Simulation summary

When La4PSb3 (space group Cmmm) is calculated with MGGAC, the density of states within about 0.4 eV of the Fermi energy is 0.096 states/eV per atom.
We ran MS-B86bl on AlHf6As2 (space group P-62m) and found that its E_form is -0.64 eV per atom.
We ran GGA-PBEsol on the neutral point defect v_Ni (site 3 of 5) in Ni8PdFeMn2 (space group Amm2) (periodic cell with 24 atoms) and found that its density of states within about 0.4 eV of the Fermi energy is 1.012 states/eV per atom, its spin polarization near EF is -4.89 %, its net spin magnetization integrated over the cell is 28.36 μB and its maximum atom-resolved spin moment is 3.388 μB.
We ran r²SCAN on the neutral point defect v_S (site 2 of 4) in Pt2S2SeTe (space group Cm) (periodic cell with 36 atoms) and found that its density of states within about 0.4 eV of the Fermi energy is 0.243 states/eV per atom.
We ran r²SCAN+SOC on the (10-10) surface of Pd6SnSb2 (space group P-62m) (12.9 Å film) and found that its density of states within about 0.2 eV of the Fermi energy is 0.367 states/eV per atom.
When GaIn2P2As (space group Cm) is calculated with SCAN+rVV10, the directionally averaged hole effective mass (harmonic mean) is 0.124 m0.
We ran vdW-DF-C09 on a (10-10)-oriented surface of alpha-LiIO3 (d_slab = 18.7 Å) and found that its IP is 6.34 eV.
When a 2D sheet of Al2Te5 (space group C2/m) (thickness 1 layer) is calculated with r²SCAN+D3(BJ), the IP is 5.14 eV.
We ran HISS on a (100)-oriented surface of FeScSi (space group I4/mmm) (d_slab = 5.8 Å) (remark: doubtful) and found that its electron work function is 4.12 eV.
When the point defect Ga_Cd in CdAg2SiSe3Te (space group Cm) (1 out of 4) is calculated with r²SCAN+SOC (remark: doubtful: it includes the strain energy of another functional's geometry), the substitution energy is 1.00 eV.
When AgNi2Si (space group P4/mmm) is calculated with r²SCAN, the E_form is -0.24 eV per atom.
We ran r²SCAN on the point defect Pd_Co in CoFe2Ge (space group F-43m) (1 out of 8) and found that its density of states within about 0.4 eV of the Fermi energy is 0.548 states/eV per atom, its spin polarization near EF is -22.95 %, its net spin magnetization integrated over the cell is 44.75 μB and its maximum atom-resolved spin moment is 2.823 μB.
We ran MGGAC on a (001)-oriented surface of Ni4Nb (space group Imma) (d_slab = 6.1 Å) and found that its calculated energy band gap is 0.00 eV.
When a (010)-oriented surface of NiPd2Te6 (space group C2/m) (d_slab = 4.0 Å) is calculated with GGA-PBEsol, the density of states within about 0.2 eV of the Fermi energy is 0.559 states/eV per atom.
We ran SevenNet-l3i5+D3(BJ) (machine-learned potential) on the neutral point defect H_i in BiSF (space group Pnma) (24-atom cell, chemical potentials of the pure elements) and found that its energy of formation is 0.29 eV.
We ran GGA-PBEsol on a 2D sheet of BiSbTe3 and found that its IP is 5.10 eV.
When Bi2Ag3CuO8 (space group P-1) is calculated with SevenNet-0 (machine-learned potential), the E_form is -0.62 eV per atom.
We ran GGA-PBEsol on the (100) surface of MoGeSi (space group P4/nmm) (6.8 Å film) and found that its E_surf is 2.25 J m⁻².
When CuLaMg4 (space group P-62m) is calculated with HSE, the density of states within about 0.4 eV of the Fermi energy is 0.502 states/eV per atom.
When a (101)-oriented surface of Sc4La2Ge3O2 (space group I4/mmm) (d_slab = 12.6 Å) is calculated with optPBE-vdW, the calculated energy band gap is 0.00 eV.
When a neutral S vacancy (next to 5 Ba and 1 Sn) in Ba3SnS4 (space group Pmm2) (32-atom cell) is calculated with HSE, the calculated width of the largest electronic gap close to EF is 1.053 eV and the calculated electronic gap between occupied and empty levels is 0.188 eV.
When a neutral Al-on-Mg antisite in MgZr2Al (space group P4/mmm) (36-atom cell) is calculated with HSE, the density of states within about 0.4 eV of the Fermi energy is 0.598 states/eV per atom.
We ran r²SCAN+SOC on a (11-20)-oriented surface of AlPdMgBa (space group R3m) (d_slab = 8.9 Å) and found that its electron work function is 2.92 eV.
When the neutral point defect Pd_In (next to 6 In, 4 Ir and 4 Pd) in In4Pd3Ir (space group P4/mmm) (32-atom cell, chemical potentials of the pure elements) is calculated with PET-OMAD-S (machine-learned potential), the energy of formation is 0.43 eV.